DFT results

1. wolframite WNiO$_{4}$, (110) facet, film 10.6 angstroms in thickness: PBEsol (remark: not the ground state) total magnetic moment per atom 0.33 μB/atom